DFT results

* Li2Pt3As in R-3m, (0001) surface: r2SCAN (remark: on (0001), S next to Li, H to Pt) DFT-r2SCAN reaction barrier for H2S dissociation from the adsorbed molecular precursor 0.30 eV, r2SCAN transition-state energy for H2S dissociation -0.2 eV
* Mn3Pd5CuPb in P4/mmm, (001) surface: r2SCAN (remark: on the Pd side of (001), next to Pd) DFT-r2SCAN reaction barrier for H2S dissociation from the adsorbed molecular precursor 0.13 eV, r2SCAN transition-state energy for H2S dissociation -0.39 eV
* (111) L12 PtAu3 surface: r2SCAN (remark: on (111), nearest to Pt) DFT-r2SCAN reaction barrier for H2S dissociation from the adsorbed molecular precursor 0.45 eV, r2SCAN transition-state energy for H2S dissociation -0.47 eV, adsorption energy ΔE_ads of H2S dissociated into neighboring fragments, calculated with r2SCAN -0.84 eV
* (111) Pd7Te surface in Fm-3m: r2SCAN (remark: on the Pd side of (111), next to Pd) DFT-r2SCAN reaction barrier for H2S dissociation from the adsorbed molecular precursor 0.07 eV, adsorption energy ΔE_ads of H2S dissociated into neighboring fragments, calculated with r2SCAN -1.68 eV, r2SCAN transition-state energy for H2S dissociation -0.72 eV
* (106) Mg5Rh2Pt4Sn surface in P4/mmm: r2SCAN (remark: on (106), nearest to Rh) DFT-r2SCAN reaction barrier for H2S dissociation from the adsorbed molecular precursor 0.06 eV, r2SCAN transition-state energy for H2S dissociation -0.69 eV
* (101) β-nickel diarsenide surface: r2SCAN (remark: on (101), S next to Ni, H to As) DFT-r2SCAN reaction barrier for H2S dissociation from the adsorbed molecular precursor 0.30 eV, DFT-r2SCAN reaction barrier for H2S dissociation starting from the free molecule and clean surface 0.17 eV, adsorption energy ΔE_ads of H2S dissociated into neighboring fragments, calculated with r2SCAN -0.02 eV, r2SCAN transition-state energy for H2S dissociation 0.17 eV
* YNiP2 in I-4m2, (103) surface: r2SCAN (remark: on the Ni side of (103), S next to Y, H to P and Y) DFT-r2SCAN reaction barrier for H2S dissociation from the adsorbed molecular precursor 0.10 eV, r2SCAN transition-state energy for H2S dissociation -0.55 eV
* (201) NiIrIn3 surface in P21/m: r2SCAN (remark: on (201), S next to Ir, H to Ni) DFT-r2SCAN reaction barrier for H2S dissociation from the adsorbed molecular precursor 0.38 eV, r2SCAN transition-state energy for H2S dissociation -0.43 eV